Calculated properties

1. AlZn5Ca6 in Cmmm: DFT (r2SCAN) worst-axis ρ0λ 15.7 ×10⁻¹⁶ Ω m²
2. Pt4YLa3 in P-1: DFT (r2SCAN) worst-axis ρ0λ 20.7 ×10⁻¹⁶ Ω m²
3. CoYSi3 in Cmmm: DFT (r2SCAN) worst-axis ρ0λ 24.3 ×10⁻¹⁶ Ω m²
4. RhCo2W in Amm2: DFT (r2SCAN) worst-axis ρ0λ 33.4 ×10⁻¹⁶ Ω m²
5. ordered CaMg0.5Zn4.5 in R-3m: DFT (r2SCAN) worst-axis ρ0λ 13.4 ×10⁻¹⁶ Ω m²
6. Au2AgPd6 in C2/m: DFT (r2SCAN) worst-axis ρ0λ 13.9 ×10⁻¹⁶ Ω m²
7. Sn2FeBa3O9 in P-3m1: r²SCAN+U worst-axis ρ0λ 196 ×10⁻¹⁶ Ω m², degree of transport spin polarisation 100 %
8. Ga2Pd3Ba in P6/mmm: DFT (r2SCAN) worst-axis ρ0λ 59.9 ×10⁻¹⁶ Ω m²